First-principles data

Ba2RuNbO6 (P4/mmm) / MACE-MPA-0 (machine-learned potential) / elastic stiffness coefficient c44: 76.66 GPa / Poisson's ratio (Voigt–Reuss–Hill average): 0.302 / polycrystalline longitudinal elastic wave velocity v_l: 6.112 km s⁻¹ / polycrystalline shear wave velocity: 3.254 km s⁻¹ / θ_D^el: 448.6 K
RhCo2Ni (P3m1) / MACE-MPA-0 (machine-learned potential) / bulk modulus K: 213 GPa